Simulation summary

[r2SCAN meta-GGA] tetragonal Ac1 Ra1 S2(0 0 1) slab (space group No. 141): surface energy per unit area = 0.52 J/m^2